KTlBr2 [P-3m1]
functional: RPBE
formation energy per atom: -1.37 eV per atom

ReMoS4 [P-6m2]
functional: DFT (LDA)
remark: doubtful: it includes the strain energy of another functional's geometry
formation energy per atom: -0.78 eV per atom

NbSiC2 [P3m1, trigonal]
functional: DFT-PBE
formation energy per atom: 0.00 eV per atom

HfZn2Ga [P4/mmm, tetragonal]
functional: DFT-PBEsol
formation energy per atom: -0.38 eV per atom

Na2FeGeO4 [Pmn21, orthorhombic]
functional: PBE+U
formation energy per atom: -1.97 eV per atom

ordered WS1.25Te0.75 [Pm, monoclinic]
functional: DFT (LDA)
remark: doubtful: it includes the strain energy of another functional's geometry
formation energy per atom: -0.63 eV per atom

AlB2N2P [P3m1, trigonal]
functional: MACE-MPA-0 (machine-learned potential)
formation energy per atom: -0.61 eV per atom

MnFeBO4 [Pnma, orthorhombic]
functional: PBE+U
formation energy per atom: -2.23 eV per atom

PbSnCSe [P3m1, trigonal]
functional: DFT (LDA)
formation energy per atom: 0.60 eV per atom

CrCoB2 [Pmn21, orthorhombic]
functional: DFT (LDA)
remark: doubtful: it includes the strain energy of another functional's geometry
formation energy per atom: -0.50 eV per atom

PX-phase PTO
functional: DFT-PBE
formation energy per atom: -2.34 eV per atom
observed: PbTiO3 (distorted CaTiO3 type, P4mm): formation enthalpy = -286.5 kcal/mol (298 K)

SnSc2Te4, nanosheet
functional: DFT-PBE
formation energy per atom: -0.90 eV per atom